- SrY₂Si₃O₁₀ (P1̄, no. 2): r²SCAN electron effective mass along a direction 13° from the reciprocal axis c* 0.49 m_e, electron effective mass at 24° from the b axis 0.52 m_e, me* (23° from [100]) 0.54 m_e